{"compound": "GaN", "system": "Sb substituting for N (SbN), charge +2, spin 1, about C1 symmetry, nucleus: Sb with 4 Ga at 2.44 to 2.55 Å, part of the defect and with the most spin", "method": "r²SCAN on HSE06 geometries", "remark": "the ground state is unsure; the isotropic part lacks core polarization; in a test radical the isotropic part was over 25% off the all-electron value", "isotropic part of the ¹²¹Sb hyperfine tensor [MHz]": -184, "b(¹²¹Sb) (hyperfine convention A∥ = a + 2b) [MHz]": -198}